DFT results

Formula, Symmetry, Case, Theory, Remark, ¹⁹⁷Au Fermi contact term a_iso [MHz], Dipolar part T of the ¹⁹⁷Au hyperfine coupling (A∥ = a_iso + 2T) [MHz]
diamond cubic Si, Fd-3m, "Au on Si's site next to N on Si's site, charge 0, spin 1, about C3v symmetry, nucleus: Au with 3 Si at 2.41 Å, part of the defect and with the most spin", HSE, "transition-metal guests' couplings missed their lab check; the ground state is unsure; the orbital term is left out, and may be large", -55.5, -11.1